Calculations on vacancy-mediated migration of Au in NNb2 in #162 (on Nb's site, paired with a vacancy of Nb) with DFT (r2SCAN) (remark: this method missed its lab check) yield an extrinsic diffusion activation energy (fixed vacancy concentration) of 2.91 eV.
Calculations on K migration by the vacancy mechanism in RhAl in Pm-3m (on Al's site, paired with a vacancy of Al) with RPBE on r2SCAN geometries (remark: the same calculation in r2SCAN missed its lab check; an upper bound) yield an extrinsic diffusion activation energy (fixed vacancy concentration) of 1.79 eV.
With RPBE on r2SCAN geometries, we obtain for vacancy-mediated migration of Hf in NNb in #187 (on Nb's site, paired with a vacancy of Nb) (remark: the same calculation in r2SCAN missed its lab check) an extrinsic diffusion activation energy (fixed vacancy concentration) of 2.61 eV.
Calculations on vacancy-mediated migration of Be in NV2 in #162 (on V's site, paired with a vacancy of V) with optB86b-vdW on r2SCAN geometries (remark: the same calculation in r2SCAN missed its lab check; a structure wasn't relaxed in its final electronic state) yield an extrinsic diffusion activation energy (fixed vacancy concentration) of 2.08 eV.
Calculations on Os migration by the vacancy mechanism in HfN in Fm-3m (on N's site, paired with a vacancy of N) with optB86b-vdW on r2SCAN geometries (remark: the same calculation in r2SCAN missed its lab check) yield an extrinsic diffusion activation energy (fixed vacancy concentration) of 3.17 eV.
Calculations on Fe migration by the vacancy mechanism in MoSi2 in I4/mmm (on Mo's site, paired with a vacancy of Mo) with RPBE on r2SCAN geometries (remark: the same calculation in r2SCAN missed its lab check; may not be converged with the cell's size; an upper bound) yield an extrinsic diffusion activation energy (fixed vacancy concentration) of 5.65 eV.
With optB86b-vdW on r2SCAN geometries, we obtain for vacancy-mediated migration of Ni in Al2Pt in #225 (on Al's site, paired with a vacancy of Al) (remark: the same calculation in r2SCAN missed its lab check) an extrinsic diffusion activation energy (fixed vacancy concentration) of 0.87 eV.
Calculations on vacancy-mediated migration of Cd in MoP in #187 (on P's site, paired with a vacancy of P) with RPBE on r2SCAN geometries (remark: the same calculation in r2SCAN missed its lab check) yield an extrinsic diffusion activation energy (fixed vacancy concentration) of 1.65 eV.
Calculations on vacancy-mediated migration of W in AlCTi2 in #194 (starting from W on Al's site and a vacancy of Al, whose lowest pair has W moved to Ti's site) with DFT (r2SCAN) (remark: this method missed its lab check) yield an extrinsic diffusion activation energy (fixed vacancy concentration) of 0.81 eV.
Calculations on vacancy-mediated migration of Y in CTa in #225 (on Ta's site, paired with a vacancy of Ta) with RPBE on r2SCAN geometries (remark: the same calculation in r2SCAN missed its lab check) yield an extrinsic diffusion activation energy (fixed vacancy concentration) of 5.24 eV.
Calculations on vacancy-mediated migration of Bi in Al3Ru2 in #139 (starting from Bi on Ru's site and a vacancy of Ru, whose lowest pair has Bi moved to Al's site) with RPBE on r2SCAN geometries (remark: the same calculation in r2SCAN missed its lab check; an upper bound) yield an extrinsic diffusion activation energy (fixed vacancy concentration) of 2.58 eV.
With optB86b-vdW on r2SCAN geometries, we obtain for Ga migration by the vacancy mechanism in V2AlC in P63/mmc (on Al's site, paired with a vacancy of Al) (remark: the same calculation in r2SCAN missed its lab check) an extrinsic diffusion activation energy (fixed vacancy concentration) of 0.68 eV.
Calculations on vacancy-mediated migration of Si in CHf in #225 (on C's site, paired with a vacancy of C) with optB86b-vdW on r2SCAN geometries (remark: the same calculation in r2SCAN missed its lab check) yield an extrinsic diffusion activation energy (fixed vacancy concentration) of 2.97 eV.
Calculations on Sn migration by the vacancy mechanism in HfB2 in P6/mmm (on Hf's site, paired with a vacancy of Hf) with RPBE on r2SCAN geometries (remark: the same calculation in r2SCAN missed its lab check; may not be converged with the cell's size; an upper bound) yield an extrinsic diffusion activation energy (fixed vacancy concentration) of 4.85 eV.
With PBEsol on r2SCAN geometries, we obtain for vacancy-mediated migration of Sb in Mo3Si in #223 (on Mo's site, paired with a vacancy of Mo) (remark: the same calculation in r2SCAN missed its lab check; an upper bound) an extrinsic diffusion activation energy (fixed vacancy concentration) of 1.44 eV.
With RPBE on r2SCAN geometries, we obtain for vacancy-mediated migration of Cd in AlOs in #221 (on Al's site, paired with a vacancy of Al) (remark: the same calculation in r2SCAN missed its lab check; an upper bound) an extrinsic diffusion activation energy (fixed vacancy concentration) of 3.01 eV.